Calculated properties

Within r2SCAN-D4/SMD//B3LYP-D4, Ge–Ge bond scission in the Ge model cluster GeF$_{3}$–GeH$_{3}$ by F⁻(aq) (3 added explicit waters, c(etchant) = 1 mol/L, along the associative path) (remark: this method missed its lab check; in ωB97M-V/SMD it lies below a neighboring minimum, so is no barrier from that side) is found to have a Gibbs energy of the fourth transition state relative to the separated reactants (2 H transfers, 25 °C) of 93.1 kJ/mol.
a rutile cell of 8 TiO$_{2}$ formula units in which tin replaces 1 of the titanium atoms ((001)-oriented film under 0% biaxial strain, space group C2/m) was studied in DFT (PBEsol) (remark: not checked against measurements), where its strain energy relative to the stress-free cell equals 0.0 meV per formula unit and its mean in-plane stress (positive if tensile) equals 0.0 GPa.